Formula, System, Theory, Remark, Initial-state ΔBE(O 1s) vs. the O mean in the defect-free film [eV], "O 1s binding energy shift without final-state effects, relative to the same atom in the absence of the defect [eV]"
amorphous In-Ga-Zn-O (In:Ga:Zn = 2:1:1), "O atom (bonded to 2 In and 1 Ga; to 3 In and 1 Ga without the defect; 2.23 Å from the defect) at an O vacancy (charge +2; the missing O was bonded to 4 In; nearest metals In at 2.1 Å, In at 2.2 Å, In at 2.6 Å, In at 2.9 Å and In at 3.5 Å)", r²SCAN, "not checked against measurements; a learned potential made the glass; without the cell's charged background, about 0.2 eV higher per unit of positive charge; with the core hole its sign may differ", -0.21, -0.45